Simulation summary

At the LDA level, CdMgSTe (Pmm2) (-0.75% biaxial strain parallel to (100)) shows a volume of 28 Å³/atom.